At the PBEsol level, a sheet of NiCuO4 shows an electron work function of 7.56 eV.
According to LDA, a sheet of TiTaS2Te2 (-1% biaxial strain in its plane) has an electron work function of 4.86 eV.
According to r²SCAN, a sheet of FeSe (+3% biaxial strain in its plane) (remark: doubtful) has an electron work function of 4.60 eV.
According to LDA, a sheet of PtZrSe2Te2 (remark: doubtful) has an electron work function of 4.65 eV.
According to WC, a sheet of SnNbSe4 (remark: doubtful) has an electron work function of 5.34 eV.
At the PBEsol level, a sheet of ordered NbS0.5Se1.5 (on the lattice of Mo2SSe3) (remark: doubtful) shows an electron work function of 5.45 eV.
At the r²SCAN level, a sheet of Ga2Te3 shows an electron work function of 5.28 eV.
According to PBEsol, a sheet of NbS2 has an electron work function of 6.08 eV.
At the LDA level, a sheet of NbSSe (remark: doubtful) shows an electron work function of 6.04 eV.
At the rev-vdW-DF2 level, a sheet of W2NbS5Se (remark: doubtful) shows an electron work function of 5.83 eV.
At the PBE level, a sheet of VHfS4 shows an electron work function of 5.78 eV.
At the HSE06 level, a sheet of ordered PdSe0.5Te0.5 (remark: doubtful: this k-mesh is coarse for a metal) shows an electron work function of 4.89 eV.
According to PBE, a sheet of In4SSe3Te2 has an electron work function of 5.39 eV.
According to PBE, a sheet of Fe2AsI (-0.5% uniaxial strain in its plane, at right angles to a shortest lattice vector) (remark: doubtful) has an electron work function of 5.16 eV.
At the PBEsol level, a sheet of FeI2 (+2% uniaxial strain along a shortest lattice vector) shows an electron work function of 4.90 eV.
At the PBE level, a sheet of ReMoTe4 shows an electron work function of 4.42 eV.
At the PBE level, a sheet of PtWS2Se2 shows an electron work function of 5.04 eV.
At the LDA level, a sheet of ReWO6 (+1% biaxial strain in its plane) (remark: doubtful) shows an electron work function of 7.04 eV.
At the revPBE level, a sheet of HfZrTe2Se2 (remark: doubtful) shows an electron work function of 4.76 eV.
According to r²SCAN, a sheet of ordered ReS0.5Se1.5 (on the lattice of W2SSe3) (remark: doubtful) has an electron work function of 4.43 eV.
According to LDA, a sheet of ordered Hf0.5Ti0.5Se2 (+4% uniaxial strain along a shortest lattice vector) has an electron work function of 5.57 eV.
At the PBEsol level, a sheet of Ga2Li2S3Te (on the lattice of In2Ga2S3Te) (remark: doubtful) shows an electron work function of 4.61 eV.
According to LDA, a sheet of ZnSiS3 (remark: doubtful) has an electron work function of 5.27 eV.
At the MS2 level, a sheet of MoTiSe2Te2 (remark: doubtful) shows an electron work function of 5.00 eV.
According to LDA, a sheet of SnSiSSe3 (remark: doubtful) has an electron work function of 5.83 eV.
At the LDA level, a sheet of FePTe3 (remark: doubtful) shows an electron work function of 4.92 eV.
At the PBE level, a sheet of HgSiCSe (+3% biaxial strain in its plane) (remark: doubtful) shows an electron work function of 4.26 eV.
According to r²SCAN, a sheet of NbLuS6 has an electron work function of 6.12 eV.
According to PBEsol, a sheet of ZrSnSe4 has an electron work function of 5.84 eV.
According to HSE06, a sheet of CuO (on the lattice of SnO) (remark: doubtful: this k-mesh is coarse for a metal) has an electron work function of 4.85 eV.
At the r²SCAN level, a sheet of WMoTe4 shows an electron work function of 4.65 eV.
According to LDA, a sheet of MoReS4 (-1.6% biaxial strain in its plane) has an electron work function of 4.69 eV.